formula  case  theory  remark  Gibbs energy of the reactant complex relative to the separated reactants (25 °C) [kJ/mol]  Gibbs energy of the first transition state relative to the separated reactants (Si-O forms, 25 °C) [kJ/mol]  Gibbs energy of the first intermediate relative to the separated reactants (adduct, 25 °C) [kJ/mol]  Gibbs energy of the second transition state relative to the separated reactants (Si-Si breaks, 25 °C) [kJ/mol]  Gibbs energy of the second intermediate relative to the separated reactants (with the bond broken and a new group on the center, 25 °C) [kJ/mol]  Gibbs energy of the product complex relative to the separated reactants (25 °C) [kJ/mol]
Si-Si cleavage by OH⁻(aq) in SiGe modeled as the SiH(GeH3)2-SiH3 cluster  3 further explicit waters, etchant at 1 mol/L, associative path  LC-ωPBE-D3(BJ)/SMD//B3LYP-D4  this method missed its lab check  31.7  61.0  45.2  82.6  64.6  -40.4